| crystal | symmetry | system | method | remark | result |
|---|---|---|---|---|---|
| monoclinic indium gallium zinc oxide | P2/m | Zn_Ga–N_O pair, with its cations ordered, on the O site with 2 Ga + 2 Zn neighbours at a mean 2.03 Å, net spin 1 μB at charge -1 and 0 μB at charge -2 | DD-r2SCAN | the pair isn't bound at some charges; such values missed their lab check | E_abs for electron photoemission to the conduction band from q = -2 (vertical) 1.94 eV; vertical PL energy, valence band hole captured by the defect at q = -2 2.14 eV |
| α-germanium | - | H_i–Si_Ge pair, net spin 0 μB at charge +1 and 1 μB at charge 0 | DD-r2SCAN | one charge is never the lowest (negative U); such values missed their lab check | E_abs for electron photoemission to the conduction band from q = 0 (vertical) 0.19 eV; vertical PL energy, valence band hole captured by the defect at q = 0 0.52 eV |
| ordered Hf0.5Zr0.5O2 | Pc | Vac_O–Ga_Hf pair, on the O site with 2 Hf + 1 Zr neighbours at a mean 2.11 Å, net spin 1 μB at charge -2 and 0 μB at charge -3 | HSE06 hybrid DFT | it has rearranged away from the named sites; such energies were too low in their lab check | E_abs for electron photoemission to the conduction band from q = -3 (vertical) 1.31 eV |
| beta-gallia | C2/m | H_i–Ca_Ga pair, on the Ga site with 6 O neighbours at a mean 2.00 Å, net spin 1 μB at charge +1 and 0 μB at charge 0 | r2SCAN meta-GGA | one charge would lose its carrier to a band; the host also self-traps holes; such energies were too low in their lab check | vertical valence-band-to-defect transition energy, initial charge +1 0.32 eV |
| cassiterite (tin(IV) oxide) | - | point defect P_O, net spin 0 μB at charge +7 and 1 μB at charge +6, in a metastable form at charge +6 | HSE06 hybrid DFT | it has rearranged away from the named sites; one charge is never the lowest (negative U); an unsure charge correction; such energies were too low in their lab check | E_abs for electron photoemission to the conduction band from q = +6 (vertical) 2.37 eV; vertical PL energy, valence band hole captured by the defect at q = +6 0.50 eV |
| cubic scandium(III) oxide | - | point defect Vac_O, net spin 0 μB at charge 0 and 1 μB at charge -1 | r2SCAN meta-GGA | one charge would lose its carrier to a band; such energies were too low in their lab check | E_abs for electron photoemission to the conduction band from q = -1 (vertical) 0.58 eV; vertical PL energy, valence band hole captured by the defect at q = -1 3.86 eV |
| fluorite calcium difluoride | - | point defect Vac_F, net spin 0 μB at charge +1 and 1 μB at charge 0 | HSE06 hybrid DFT | such energies were too low in their lab check | E_abs for electron photoemission to the conduction band from q = 0 (vertical) 3.75 eV; vertical PL energy, valence band hole captured by the defect at q = 0 5.70 eV |
| bixbyite indium sesquioxide | Ia-3 | Vac_In–Zn_In pair, on the In site with 6 O neighbours at a mean 2.18 Å and the In site with 6 O neighbours at a mean 2.19 Å, net spin 2 μB at charge 0 and 1 μB at charge -1 | DD-r2SCAN | such values missed their lab check | E_abs for electron photoemission to the conduction band from q = -1 (vertical) 2.89 eV |
| 4H-carborundum | - | H_i–Si_C pair, on the hexagonal site of C, net spin 0 μB at charge +1 and 1 μB at charge 0, in a metastable form at charge +1 | DD-r2SCAN | one charge is never the lowest (negative U); such values missed their lab check | E_abs for electron photoemission to the conduction band from q = 0 (vertical) 2.33 eV; vertical PL energy, valence band hole captured by the defect at q = 0 1.17 eV |
| monoclinic hafnium dioxide | P21/c | Ta_Hf–N_O pair, on the O site with 4 Hf neighbours at a mean 2.20 Å, net spin 1 μB at charge -1 and 2 μB at charge -2 | HISS | the pair isn't bound at some charges; such values missed their lab check | E_abs for electron photoemission to the conduction band from q = -2 (vertical) 1.21 eV |
| diamond cubic elemental silicon | Fd-3m | Cl_i–C_Si pair, net spin 0 μB at charge +1 and 1 μB at charge 0 | DD-r2SCAN | such values missed their lab check | E_abs for electron photoemission to the conduction band from q = 0 (vertical) 0.52 eV; vertical PL energy, valence band hole captured by the defect at q = 0 0.63 eV |
| wurtzite AlN | P63mc | Ge on Al's site next to a vacancy of N, net spin 0 μB at charge -2 and 1 μB at charge -3 | HSE06 hybrid DFT | such energies were too low in their lab check | E_abs for electron photoemission to the conduction band from q = -3 (vertical) 1.62 eV; vertical PL energy, valence band hole captured by the defect at q = -3 3.98 eV |
| anatase (titanium(IV) oxide) | - | point defect Y_Ti, net spin 1 μB at charge 0 and 0 μB at charge -1 | r2SCAN meta-GGA | the same atoms are lower as another defect; the host also self-traps holes; such energies were too low in their lab check | vertical valence-band-to-defect transition energy, initial charge 0 1.55 eV |
| α-quartz SiO2 | P3221 | N on O's site next to interstitial Li, net spin 1 μB at charge -1 and 0 μB at charge -2, in a metastable form at charge -2 | DD-r2SCAN | one charge is never the lowest (negative U); the pair isn't bound at some charges; such values missed their lab check | E_abs for electron photoemission to the conduction band from q = -2 (vertical) 3.77 eV; vertical PL energy, valence band hole captured by the defect at q = -2 6.81 eV |
| α-beryllium monoxide | - | point defect B_Be, net spin 0 μB at charge +1 and 1 μB at charge 0 | r2SCAN meta-GGA | one charge is never the lowest (negative U); such energies were too low in their lab check | E_abs for electron photoemission to the conduction band from q = 0 (vertical) 5.17 eV; vertical PL energy, valence band hole captured by the defect at q = 0 3.39 eV |
| monoclinic zirconium oxide | P21/c | point defect Ni_Zr, net spin 2 μB at charge 0 and 1 μB at charge -1 | HSE06 hybrid DFT | the same atoms are lower as another defect; the host also self-traps holes; such energies were too low in their lab check | vertical valence-band-to-defect transition energy, initial charge 0 2.39 eV |
| cubic yttrium(III) oxide | - | point defect Fe_Y, on the Y site with 6 O neighbours at a mean 2.28 Å, net spin 4 μB at charge -1 and 3 μB at charge -2, in a metastable form at charge -1 | HISS | such values missed their lab check | E_abs for electron photoemission to the conduction band from q = -2 (vertical) 1.92 eV |
| hexagonal La2O3 | P-3m1 | C on La's site, net spin 2 μB at charge +3 and 1 μB at charge +2 | DD-r2SCAN | the same atoms are lower as another defect; the host also self-traps holes; such values missed their lab check | vertical valence-band-to-defect transition energy, initial charge +3 2.26 eV |
| wurtzite ZnO | P63mc | P on O's site, net spin 0 μB at charge +5 and 1 μB at charge +4, in a metastable form at charge +5 | HISS | it has rearranged away from the named sites; the same atoms are lower as another defect; one charge is never the lowest (negative U); an unsure charge correction; such values missed their lab check | E_abs for electron photoemission to the conduction band from q = +4 (vertical) 2.81 eV; vertical PL energy, valence band hole captured by the defect at q = +4 0.65 eV |
| cubic magnesium monoxide | Fm-3m | point defect B_Mg, net spin 0 μB at charge +1 and 1 μB at charge 0 | HSE06 hybrid DFT | such energies were too low in their lab check | E_abs for electron photoemission to the conduction band from q = 0 (vertical) 2.84 eV; vertical PL energy, valence band hole captured by the defect at q = 0 3.70 eV |
| orthorhombic disilicon dinitride oxide | Cmc21 | point defect O_N, net spin 1 μB at charge -2 and 0 μB at charge -3 | DD-r2SCAN | one charge is never the lowest (negative U); such values missed their lab check | E_abs for electron photoemission to the conduction band from q = -3 (vertical) 2.92 eV; vertical PL energy, valence band hole captured by the defect at q = -3 5.13 eV |
| zinc-blende GaP | F-43m | Pd on Ga's site, net spin 1 μB at charge -2 and 0 μB at charge -3 | HISS | such values missed their lab check | E_abs for electron photoemission to the conduction band from q = -3 (vertical) 0.39 eV; vertical PL energy, valence band hole captured by the defect at q = -3 2.16 eV; vertical valence-band-to-defect transition energy, initial charge -2 2.53 eV |
| wurtzite gallium mononitride | - | Vac_Ga–P_N pair, net spin 0 μB at charge -1 and 1 μB at charge -2 | HSE06 hybrid DFT | the same atoms are lower as another defect; a lower electronic state was found; such energies were too low in their lab check | E_abs for electron photoemission to the conduction band from q = -2 (vertical) 1.56 eV; vertical PL energy, valence band hole captured by the defect at q = -2 1.65 eV |
| beta-trisilicon tetranitride | - | C_Si–B_Si pair, net spin 1 μB at charge -2 and 0 μB at charge -3 | DD-r2SCAN | the pair isn't bound at some charges; such values missed their lab check | E_abs for electron photoemission to the conduction band from q = -3 (vertical) 4.36 eV; vertical PL energy, valence band hole captured by the defect at q = -3 2.59 eV |
| alpha-aluminium oxide | - | point defect W_Al, net spin 0 μB at charge -3 and 1 μB at charge -4 | HSE06 hybrid DFT | one charge is never the lowest (negative U); an unsure charge correction; a lower state was found; such energies were too low in their lab check | E_abs for electron photoemission to the conduction band from q = -4 (vertical) 2.55 eV; vertical PL energy, valence band hole captured by the defect at q = -4 5.57 eV |